We ran HSE06 hybrid DFT on Er7 In6 O24 Tl3 in R-3 (remark: 4f levels left out) and found that its computed bandgap is 2.6 eV. When As1 F2 In1 O4 Zn1 in Pna2_1 is calculated with r2SCAN meta-GGA, the formation energy per atom is -1.9 eV atom⁻¹. We ran rev-vdW-DF2 on CO2 in Pa-3 and found that its net magnetization is 0.0 μ_B/atom. We ran r2SCAN with the gap of HSE06, with independent particles on Ag2HgGeSeS3 in Cm and found that its highest principal refractive index n_max (1550 nm) is 2.87.